First-principles data

Compound & Symmetry & Theory & Mean ε2 of the transitions between bands from 800 to 2500 nm & Mean absorption of a small sphere in water from 700 to 1350 nm [μm² per μm³] & Mean absorption of a small sphere in water from 400 to 700 nm [μm² per μm³] \\
\hline
orthorhombic V$_6$Mo$_5$Fe & Immm & r²SCAN & 54.4 & 3.4 & 10.0 \\
cubic Ca3AuN & Pm-3m, no. 221 & r²SCAN & 13.4 & 25.28 & 18.8 \\
orthorhombic Bi$_2$O$_2$(BO$_3$) & Cmc2$_1$ & r²SCAN & 4.9 & 13.6 & 9.2 \\
hexagonal AlZr$_4$N$_3$ & P6$_3$/mmc & r²SCAN & 45.5 & 3.9 & 19.7 \\
hexagonal DyNi6Si4 & P-6m2, no. 187 & r²SCAN & 32.6 & 7.1 & 16.6 \\
orthorhombic Ag$_3$TeSe$_4$ & Cmmm & r2SCAN+rVV10 & 34.2 & 4.6 & 17.0 \\
tetragonal SrIrIn$_5$ & P4/mmm & r²SCAN & 34.2 & 4.0 & 17.1 \\
Nb6GaC4 & Cmcm & r²SCAN & 46.4 & 4.7 & 12.6 \\
trigonal Fe$_7$Co$_2$ & P-3m1 & r²SCAN & 27.2 & 5.4 & 14.5 \\
Ag3BiSe4 & C2/m & r2SCAN+rVV10 & 18.4 & 8.6 & 12.8 \\
orthorhombic In$_5$Te$_3$ & Cmcm & r2SCAN+rVV10 & 27.1 & 2.86 & 9.4 \\
Y12Co6Cu & Im-3 & r²SCAN & 33.5 & 5.0 & 15.1 \\